FeVO3 in R32
functional: r2SCAN+U
ΔH_f: -2.09 eV atom⁻¹

Ta2Ru4CuGe in P4/mmm
functional: r2SCAN meta-GGA
ΔH_f: -0.38 eV atom⁻¹

Er2O2S in P-3m1
functional: r2SCAN meta-GGA
ΔH_f: -3.58 eV atom⁻¹

FeO in P4_2/mmc
functional: r2SCAN+U
ΔH_f: -1.38 eV atom⁻¹
expt.: FeO (Fm-3m): formation enthalpy = -272 kJ/mol

PtSn3Se2S6 in P-3m1
functional: HSE06+D3
ΔH_f: -0.48 eV atom⁻¹

Lu2O2(O2) in C2/m
functional: r2SCAN meta-GGA
ΔH_f: -3.20 eV atom⁻¹

Co2FeAu3O6 in C2/m
functional: r2SCAN+U
ΔH_f: -0.93 eV atom⁻¹

Na4Mg2CrSiO8 in P1
functional: r2SCAN+U
ΔH_f: -2.48 eV atom⁻¹

Ti3N2Cl2 in R-3m
functional: r2SCAN meta-GGA
ΔH_f: -1.83 eV atom⁻¹

Tb12P3Se10 in P-1
functional: r2SCAN meta-GGA
ΔH_f: -2.12 eV atom⁻¹

Au4Al3 in Im-3m
functional: r2SCAN meta-GGA
ΔH_f: -0.32 eV atom⁻¹

Mn3Al22C14 in P2/c
functional: r2SCAN meta-GGA
ΔH_f: -0.19 eV atom⁻¹